Simulation summary

| crystal | space group | method | remark | energy of mixing from Hf2Ti2NbN5 and Hf2Ti2NbC5 in the Imm2 structure [meV/atom] |
|---|---|---|---|---|
| NbTi₂Hf₂C₂N₃ | No. 44 | r²SCAN+rVV10 | doubtful: it includes the strain energy of another functional's geometry | -60.43 |